- La2Ir2O7 (space group Fd-3m): r²SCAN Ir NQCC (absolute value) 238 MHz, highest nuclear quadrupole resonance frequency of iridium 119 MHz
- CaHfAu2 (space group P4/mmm): r²SCAN Hf NQCC (absolute value) 474 MHz, highest nuclear quadrupole resonance frequency of hafnium 102 MHz, electric field gradient Vzz at Au -4.27 ×10²¹ V/m², asymmetry parameter of the electric field gradient at Au 0.00, Au NQCC (absolute value) 56.5 MHz, highest nuclear quadrupole resonance frequency of gold 28.3 MHz
- Ti2AuAl3 (space group R-3m): r²SCAN Au NQCC (absolute value) 92.9 MHz, highest nuclear quadrupole resonance frequency of gold 46.5 MHz
- Rb2HgIn2I6 (space group P-1): r2SCAN+rVV10 Hg NQCC (absolute value) 584 MHz, highest nuclear quadrupole resonance frequency of mercury 293 MHz
- Sc2AuGa2 (space group P4/mbm): r²SCAN Au NQCC (absolute value) 83.9 MHz, highest nuclear quadrupole resonance frequency of gold 41.9 MHz
- CaLaY2 (space group R-3m): r²SCAN La NQCC (absolute value) 9.84 MHz, highest nuclear quadrupole resonance frequency of lanthanum 2.11 MHz
- FeRhAu (space group Cmcm): r²SCAN Au NQCC (absolute value) 78.0 MHz, highest nuclear quadrupole resonance frequency of gold 41.9 MHz
- ScHfIrAu (space group P4mm): r²SCAN Hf NQCC (absolute value) 229 MHz, highest nuclear quadrupole resonance frequency of hafnium 49.0 MHz, electric field gradient Vzz at Ir -7.30 ×10²¹ V/m², asymmetry parameter of the electric field gradient at Ir 0.00, Ir NQCC (absolute value) 144 MHz, highest nuclear quadrupole resonance frequency of iridium 72.1 MHz
- Cs2HgPb (space group Cmcm): r²SCAN Hg NQCC (absolute value) 513 MHz, highest nuclear quadrupole resonance frequency of mercury 264 MHz
- EuHgPb (space group P6_3mc): r²SCAN Hg NQCC (absolute value) 77.2 MHz, highest nuclear quadrupole resonance frequency of mercury 38.6 MHz
- LaIr2Si2N (space group I4/mmm): r²SCAN Ir NQCC (absolute value) 83.2 MHz, highest nuclear quadrupole resonance frequency of iridium 41.6 MHz
- SrAuZn2Al (space group Imm2): r²SCAN Au NQCC (absolute value) 115 MHz, highest nuclear quadrupole resonance frequency of gold 57.8 MHz
- Y4InGa (space group P21/m): r²SCAN Ga NQCC (absolute value) 21.8 MHz, highest nuclear quadrupole resonance frequency of gallium 12.5 MHz
- La6IrO12 (space group R-3): r²SCAN Ir NQCC (absolute value) 142 MHz, highest nuclear quadrupole resonance frequency of iridium 71.0 MHz
- YRh2Ir3 (space group P6/mmm): r²SCAN Ir NQCC (absolute value) 198 MHz, highest nuclear quadrupole resonance frequency of iridium 103 MHz
- Ti3Ir2Au (space group P4/mmm): r²SCAN Au NQCC (absolute value) 47.9 MHz, highest nuclear quadrupole resonance frequency of gold 24.0 MHz
- Ta2Nb5Au (space group I4/mmm): r²SCAN Au NQCC (absolute value) 5.69 MHz, highest nuclear quadrupole resonance frequency of gold 2.85 MHz
- Ni2IrSe6 (space group C2/m): r2SCAN+rVV10 Ir NQCC (absolute value) 221 MHz, highest nuclear quadrupole resonance frequency of iridium 111 MHz
- La4Pd (space group I4/m): r²SCAN Pd NQCC (absolute value) 56.8 MHz, highest nuclear quadrupole resonance frequency of palladium 17.0 MHz
- CaPd3Au (space group Imma): r²SCAN Au NQCC (absolute value) 366 MHz, highest nuclear quadrupole resonance frequency of gold 185 MHz
- Mg2Ir2P (space group P4/mbm): r²SCAN Ir NQCC (absolute value) 266 MHz, highest nuclear quadrupole resonance frequency of iridium 140 MHz
- Th2Hg (space group I4/mcm): r²SCAN Hg NQCC (absolute value) 191 MHz, highest nuclear quadrupole resonance frequency of mercury 95.6 MHz
- HfPd6Au2 (space group C2/m): r²SCAN Au NQCC (absolute value) 142 MHz, highest nuclear quadrupole resonance frequency of gold 71.0 MHz
- CoAu2InO6 (space group C2/c): r2SCAN+U Au NQCC (absolute value) 129 MHz, highest nuclear quadrupole resonance frequency of gold 67.3 MHz
- Ca2Ir2Sn (space group Immm): r²SCAN Ir NQCC (absolute value) 408 MHz, highest nuclear quadrupole resonance frequency of iridium 204 MHz
- ordered Cs1.5K0.5AuBi (space group Pm): r2SCAN+rVV10 Au NQCC (absolute value) 610 MHz, highest nuclear quadrupole resonance frequency of gold 306 MHz
- MnAuGa (space group Immm): r²SCAN Au NQCC (absolute value) 302 MHz, highest nuclear quadrupole resonance frequency of gold 154 MHz
- Hf3Ir2Ga3 (space group P-62m): r²SCAN Ir NQCC (absolute value) 476 MHz, highest nuclear quadrupole resonance frequency of iridium 238 MHz
- Ba6AuN (space group P-31m): r2SCAN+rVV10 Au NQCC (absolute value) 334 MHz, highest nuclear quadrupole resonance frequency of gold 167 MHz
- Ca4Ir (space group I4_1/amd): r²SCAN Ir NQCC (absolute value) 217 MHz, highest nuclear quadrupole resonance frequency of iridium 109 MHz
- CsAuPSe2S (space group C2/m): r2SCAN+rVV10 Au NQCC (absolute value) 650 MHz, highest nuclear quadrupole resonance frequency of gold 325 MHz
- EuIrIn4 (space group Cmcm): r²SCAN Ir NQCC (absolute value) 145 MHz, highest nuclear quadrupole resonance frequency of iridium 82.3 MHz